Within HSE06 hybrid DFT, Sr2SnI6 in P-3m1 is found to have a calculated Eg of 2.42 eV.